According to HSE03, Hf₂ScNb₅C₈ in Cmmm (far pair) (remark: doubtful: it includes the strain energy of another functional's geometry) has a pair binding energy (negative = bound) of 0.085 eV.

According to HSE06+D3(BJ), Al₂In₁₃Ga₉Se₂₄ in P31m (middle pair) (remark: doubtful: it includes the strain energy of another functional's geometry) has a pair binding energy (negative = bound) of 0.150 eV.